1. cubic Y2CaO4 in No. 227: MS0 formation energy from the elements -3.59 eV/atom
2. MnP-type platinum monogermanide, biaxial ε∥ = -3%, (001) plane: PET-OMat-S (machine-learned potential) (remark: without LO-TO splitting) highest-frequency Γ mode without LO–TO splitting 245 cm⁻¹
3. hexagonal NaClF2 in No. 194: r2SCAN static dielectric constant ε0 7.2
4. Ru3Cu in Pmmm: HSE06 calculated energy band gap 0.00 eV